Q: What does r2SCAN give for interstitial H near the Al2O3/In0.5Ga0.5As(110) interface (0.3 Å into the amorphous Al2O3 from interface 2, the lower (110) face of In0.5Ga0.5As against Al2O3, bonded to 1 As at charge +1, bonded to 1 As at charge -1) (remark: one site in one model; one charge is only metastable; the same calculation in HSE06 missed its lab check)?
A: The +1/0 trap level above the In0.5Ga0.5As valence band edge is 0.39 eV.

Task: estimate the HISS result for P-on-In substitution close to the interface of a pseudomorphic In0.5Ga0.5As layer on InP(001) (InP side of interface 1, depth 3.8 Å, 4 P first neighbours) (remark: one site in one model; one charge is only metastable; the same calculation in HSE06 missed its lab check).
Answer: 0/-1 trap level above the In0.5Ga0.5As valence band edge 1.48 eV